Calculated properties

| compound | system | functional | remark | result |
|---|---|---|---|---|
| S at the Σ9 (114)[1-10] symmetric tilt grain boundary in fcc Cu | substituting on the most open Cu site, one solute atom per 1.08 nm² | r2SCAN meta-GGA | this method missed its lab check | E_seg vs. substitutional solute in bulk Cu (E_seg < 0: segregation favored) -0.18 eV |
| interfacial Mn in the Cu(111)/Ta-TaN(0001) coincidence interface (Ta-terminated TaN, WC structure type) | substituting on the most open Cu site, one solute atom per 0.66 nm², matched at 4:3 surface cells, rotated by 30°, TaN strained by -0.6% and -0.6% | r2SCAN meta-GGA | not checked against measurements; an idealized interface, with no sites tried inside the TaN | E_seg vs. substitutional solute in bulk Cu (E_seg < 0: segregation favored) -0.02 eV |
| Bi at the coincidence interface of Cu(111) with β-Si3N4(0001) | one solute atom per 0.50 nm², matched at 9:1 surface cells, rotated by 0°, Si3N4 strained by -0.3% and -0.3% | DFT (PBEsol) | not checked against measurements; an idealized interface, with no sites tried inside the Si3N4 | solute segregation energy to the lowest-energy site from a substitutional site in bulk Cu (negative if bound) -0.95 eV |
| S at the coincidence interface of Cu(111) with Ta-terminated trigonal Ta2N(0001) | substituting on the most open Cu site, one solute atom per 0.72 nm², matched at 13:9 surface cells, rotated by 13.9°, Ta2N strained by -1.2% and -1.2% | r2SCAN meta-GGA | not checked against measurements; an idealized interface, with no sites tried inside the Ta2N | E_seg vs. substitutional solute in bulk Cu (E_seg < 0: segregation favored) -0.50 eV |